Computed values

RhMnTiGe (F-43m), (110) slab, film thickness 12.6 Å by PBEsol -> work function 4.5 eV
MgAg6Al (P4/mmm), neutral Al vacancy, 32-atom cell by PBEsol -> N(E) within ~0.4 eV of E_F 0.293 states/eV per atom
Sn2AlZr5 (C2/c) by r2SCAN+SOC -> N(E) within ~0.4 eV of E_F 0.893 states/eV per atom
AuTa4C2P (P-6m2), neutral antisite Au on the Ta sublattice (site 1 of 2), supercell size: 32 atoms, reference: pure elements by PET-OMAD-S (machine-learned potential) -> formation energy 5.3 eV
InYSe2 (R3m) by PBEsol (remark: doubtful: the gap is so narrow that the bands may be inverted) -> average electron effective mass 0.36 m_0
Cr2NbTaB4 (Cm) by r2SCAN -> avg. distance from Nb to its 7 NNs 2.345 Å, avg. distance from Ta to its 7 NNs 2.344 Å
AlB3N3As (Pm), substitutional O impurity at the N site (site 3 of 3), 1 in every 12 substituted by LDA -> N(E) within ~0.4 eV of E_F 0.200 states/eV per atom
HfZnN2 (I-42d), neutral N-site vacancy, supercell size: 32 atoms, reference: pure elements by BEEF-vdW (remark: doubtful: it includes the strain energy of another functional's geometry) -> formation energy 3.3 eV
Ti2Ca2S3O3 (Fmm2) by PBEsol -> average electron effective mass 0.39 m_0
potassium tetrafluoropalladate(II) (K2PdF4) (C2/m), (110) slab, film thickness 5.0 Å by PBEsol -> valence band maximum below the vacuum level 4.4 eV
Ga2Cu4ZrSc (P-6m2), (11-20) slab, film thickness 4.2 Å by HSE06 (remark: doubtful: it includes the strain energy of another functional's geometry) -> surface energy σ 1.5 J m⁻²
Ti3Sn (Pm-3m), Ge substituting for Sn, 1 in 8 by r2SCAN -> N(E) within ~0.4 eV of E_F 1.312 states/eV per atom